DFT results

According to r2SCAN meta-GGA, CsNaWO₄ in I4̄ has a net spin moment of 0.00 Bohr magnetons per atom.